Ga-Zn-O in the amorphous phase (Ga:Zn at. ratio 5:1), O atom (bonded to 3 Ga; 2.64 Å from the defect) at an O vacancy holding one H (charge +1; as H on metal; the missing O was bonded to 2 Ga and 1 Zn; nearest metals Ga at 1.7 Å, Zn at 2.0 Å, Ga at 2.5 Å, Ga at 2.8 Å and Ga at 3.2 Å)
functional: HSE06 on r2SCAN geometries
remark: such values missed their lab check; a learned potential made the glass
¹⁷O C_Q: 6.46 MHz